{"compound": "clean NiSi(010) (Pnma setting, b the shortest axis)", "system": "surface Ni atom (bonded to 5 Si, and to Cl of the adsorbate; 0.2 Å above the adsorbate-free surface's top heavy atom) beside reacted WCl5 (split into Cl4W (on Ni and Si) and Cl (on Si)), adsorbed at an areal density of 0.89/nm²", "method": "r²SCAN ΔSCF on r²SCAN+rVV10 geometries", "remark": "its lab check passed, but had no case like this; the thin slab distorts; the surface is metastable, as it has a lower form; its calibration, in a metal, may not carry over; other products may be lower", "Ni 2p3/2 BE (vs. E_F, one-point calibration to experiment) [eV]": 852.53}